First-principles data

| Compound | Symmetry | System | Theory | Remark | Substitution energy E_sub [eV] |
|---|---|---|---|---|---|
| alpha′-Ag3In | Pm-3m | Ru substituting for Ag, 1 in 24 | HSE | doubtful | 1.2 |